DFT results

When AgIn<sub>5</sub>Se<sub>8</sub> (space group P-42m) (calculated at 600 K) is calculated with r2SCAN+rVV10, the size of cubic forces relative to harmonic forces in per cent for classical thermal motion is 29, the percent of heat-carrying phonon scattering due to four-phonon processes is 35 and the percentage contribution of tunneling to thermal conductivity is 19.

We ran DFT (r2SCAN) on Ti<sub>5</sub>Si<sub>4</sub> (space group P4<sub>1</sub>2<sub>1</sub>2) (calculated at 300 K) and found that its size of cubic forces relative to harmonic forces in per cent for classical thermal motion is 13, its percent of heat-carrying phonon scattering due to four-phonon processes is 2 and its percentage contribution of tunneling to thermal conductivity is 4.